Calculations on H interstitial near the nitrided SiO$_2$–4H-SiC(11-20) interface (2.1 Å from interface 1 in a-SiO$_2$, bonded to 1 N for q = +1 and to 1 Si for q = -1) with TASK (remark: one site in one model; its depth differs with its charge; the same calculation in HSE06 missed its lab check) yield an ε(+1/-1) − E$_{VBM}$, 4H-SiC of 2.28 eV.